Er2MgGa2 (P4/mbm), (310) face; r2SCAN; surface energy 1.33 J/m2
I-42d CdSnAs2(101) on F-43m ScPdSb(110); r²SCAN+rVV10 with HSE06 band edges; valence offset (film less substrate) -0.478 eV; conduction offset (film less substrate) -0.686 eV
Mg/Ge(110) interface; r2SCAN; interface energy 0.202 J/m²
MgRu2Si (Cmcm); r2SCAN; bulk modulus 164 GPa